DFT results

Crystal  Symmetry  System  Method  Static dielectric constant used in AMSET  Effective polar phonon energy [meV]
Sr4Sb2Te  I-42d  temperature: 300, bands: hse06, carriers: electrons, doping: 19  phonons at Γ and the response to a field (r²SCAN+rVV10)  15.8  18
Rb4HgGa12Sb6P4  I-43m  temperature: 900, bands: hse06, carriers: electrons, doping: 19  phonons at Γ and the response to a field (r²SCAN)  17.3  19
YAgTe2  R3m  temperature: 900, bands: hse06, carriers: holes, doping: 19  phonons at Γ and the response to a field (r²SCAN)  14.7  21
RaCu2SnTe4  P3_121  temperature: 600, bands: hse06, carriers: electrons, doping: 19  phonons at Γ and the response to a field (r²SCAN+rVV10)  14.3  13
PbSnS2  P2_1/m  temperature: 600, bands: hse06, carriers: electrons, doping: 19  phonons at Γ and the response to a field (r²SCAN+rVV10)  32.3  30
TlLaSe2  Fd-3m  temperature: 600, bands: hse06, carriers: holes, doping: 19  phonons at Γ and the response to a field (r²SCAN+rVV10)  19.2  20
HgSe4  P3121  temperature: 600, bands: hse06, carriers: electrons, doping: 19  phonons at Γ and the response to a field (r²SCAN+rVV10)  14.9  12
Ca6CBi2  Fm-3m  temperature: 900, bands: hse06, carriers: electrons, doping: 19  phonons at Γ and the response to a field (r²SCAN)  24.5  21
HgIn2Te4  P-42m  temperature: 600, bands: hse06, carriers: holes, doping: 19  phonons at Γ and the response to a field (r²SCAN+rVV10)  14.3  14
Cd2GeTe4  I-4  temperature: 600, bands: hse06, carriers: electrons, doping: 19  phonons at Γ and the response to a field (r²SCAN+rVV10)  12.6  18
Ag2ZnTiSe4  I-42m  temperature: 600, bands: hse06, carriers: holes, doping: 19  phonons at Γ and the response to a field (r²SCAN)  12.5  21
6H-gallium phosphide  -  temperature: 300, bands: hse06, carriers: holes, doping: 19  phonons at Γ and the response to a field (r²SCAN)  11.3  49
In2Al2GeTe4  C2  temperature: 600, carriers: electrons, doping: 19  phonons at Γ and the response to a field (r²SCAN+rVV10)  11.8  22
cadmium diarsenide (CdAs2)  Pna2_1  temperature: 300, bands: hse06, carriers: holes, doping: 19  phonons at Γ and the response to a field (r²SCAN+rVV10)  12.4  16
Tl2CuCdScTe4  C2/m  -  phonons at Γ and the response to a field (r²SCAN)  29.9  11
MgGa2GeN4  I-42m  temperature: 300, bands: hse06, carriers: holes, doping: 19  phonons at Γ and the response to a field (r²SCAN)  9.3  90
AgAuSb2Te2  Cc  temperature: 300, bands: hse06, carriers: holes, doping: 19  phonons at Γ and the response to a field (r²SCAN+rVV10)  33.5  13
Ge3TeSe2  Pnma  temperature: 600, bands: hse06, carriers: electrons, doping: 19  phonons at Γ and the response to a field (r²SCAN+rVV10)  20.1  23
ordered Mg0.25Cd0.75Sb  Pc  temperature: 600, bands: hse06, carriers: holes, doping: 19  phonons at Γ and the response to a field (r²SCAN+rVV10)  25.5  12
ordered Mg0.8Cd0.2Sb2  I4_1  temperature: 600, bands: hse06, carriers: holes, doping: 19  phonons at Γ and the response to a field (r²SCAN+rVV10)  18.5  16
MgHg3Te4  P-43m  temperature: 600, bands: hse06, carriers: holes, doping: 19  phonons at Γ and the response to a field (r²SCAN+rVV10)  18.0  11
ordered Mg0.5Cd0.5Sb  P2_12_12_1  temperature: 300, bands: hse06, carriers: electrons, doping: 19  phonons at Γ and the response to a field (r²SCAN+rVV10)  22.5  15
MgAs2Te4  R-3m  temperature: 300, bands: hse06, carriers: electrons, doping: 19  phonons at Γ and the response to a field (r²SCAN+rVV10)  126.4  21
half-Heusler TiNiSi  -  temperature: 300, bands: hse06, carriers: holes, doping: 19  phonons at Γ and the response to a field (r²SCAN)  25.9  44